DFT results

ordered Sc0.8In0.2N(100) surface (C2/m), thickness t = 18.4 Å; DFT (PBEsol); work function 3.40 eV
Ni3Sn2Sb2(110) surface (C2/m), thickness t = 11.3 Å; DFT (PBE); work function 4.32 eV
ordered WGe0.5Si1.5(010) surface (Amm2), thickness t = 4.6 Å; DFT (PBEsol); work function 4.65 eV
WC-type TaC(11-20) surface, thickness t = 4.5 Å; DFT (PBEsol); work function 4.16 eV; vs lab value: TaC (Fm-3m): work function = 3.93 eV (298 K)
ordered NiGe0.5Si0.5(110) surface (Pmm2), thickness t = 4.6 Å; DFT (r2SCAN); work function 4.84 eV
Ni3Te2(010) surface (P21/m), thickness t = 3.7 Å; DFT (r2SCAN); work function 4.76 eV
Ga3Te2Se, Sb(Te) (site 4 of 4) in a sheet, dopant: Sb, 8.33%; DFT (PBEsol); work function 5.05 eV
PtSeTe(10-10) surface (P-3m1), thickness t = 17.0 Å; PW91; work function 5.18 eV
ScInAlN3(11-20) surface (P3m1), thickness t = 4.7 Å; revPBE; work function 4.00 eV
GeTe, Ga substituting for Ge in a sheet, 25% Ga; DFT (r2SCAN) (remark: doubtful); work function 4.29 eV
HfTeS2, Cl substituting for Te in a sheet, 12.5% Cl; RPBE (remark: doubtful); work function 4.89 eV
OsCoSb4(110) surface (P2/m), thickness t = 5.6 Å; DFT (PBEsol); work function 4.19 eV